{"formula": "wurtzite BeO", "case": "+1% strain applied along the [1-100] axis", "xc": "r²SCAN", "mean transverse strain [%]": -0.185}
{"formula": "Nb2C", "sg": "P-3m1", "case": "-3.6% uniaxial strain along [0001]", "xc": "r²SCAN", "mean transverse strain [%]": 0.829}
{"formula": "Ga3AlAsSb3", "sg": "P3m1, No. 156", "case": "-3% strain applied along the [11-20] axis", "xc": "r²SCAN", "mean transverse strain [%]": 0.649}
{"formula": "anti-CdI2-type Ti2O", "sg": "P-3m1, No. 164", "case": "+2% strain applied along the [1-100] axis", "xc": "r²SCAN", "mean transverse strain [%]": -0.461}
{"formula": "TiCoSi", "sg": "P-62m, No. 189", "case": "+1.2% strain applied along the [11-20] axis", "xc": "r²SCAN", "mean transverse strain [%]": -0.319}
{"formula": "Fe5Ni", "sg": "P4/mmm, No. 123", "case": "+1.5% strain applied along the [001] axis", "xc": "r²SCAN", "remark": "not the ground state", "mean transverse strain [%]": -0.460}
{"formula": "1T-SnS2", "case": "+1.6% strain applied along the [11-20] axis", "xc": "r2SCAN+D3(BJ)", "mean transverse strain [%]": -0.431}
{"formula": "Hf4ZrS9Te", "sg": "P3m1, No. 156", "case": "+1.5% strain applied along the [11-20] axis", "xc": "r2SCAN+D3(BJ)", "mean transverse strain [%]": -0.288}
{"formula": "δ′-NbN", "sg": "P63/mmc", "case": "+0.75% uniaxial strain along [1-100]", "xc": "r²SCAN", "mean transverse strain [%]": -0.178}
{"formula": "SrPdAuSi2", "sg": "I-4m2", "case": "+2.4% uniaxial strain along [110]", "xc": "r²SCAN", "mean transverse strain [%]": -0.814}
{"formula": "ScAlN2", "sg": "R3m", "case": "+1% uniaxial strain along [0001]", "xc": "PBEsol", "mean transverse strain [%]": -0.247}
{"formula": "tetra-auricupride (AuCu)", "case": "+2% strain applied along the [110] axis", "xc": "r²SCAN", "mean transverse strain [%]": -0.971}
{"formula": "Hf3Pt2SSe9", "sg": "P3m1, No. 156", "case": "+1% strain applied along the [1-100] axis", "xc": "r2SCAN+rVV10", "mean transverse strain [%]": -0.266}
{"formula": "AlBAs2", "sg": "R3m, No. 160", "case": "-2% strain applied along the [1-100] axis", "xc": "r²SCAN", "mean transverse strain [%]": 0.375}
{"formula": "InAl2N3", "sg": "I-4m2, No. 119", "case": "+3% strain applied along the [110] axis", "xc": "r²SCAN", "mean transverse strain [%]": -1.023}
{"formula": "B5N2P2As", "sg": "I-4m2, No. 119", "case": "-1% strain applied along the [001] axis", "xc": "HSE06", "mean transverse strain [%]": 0.215}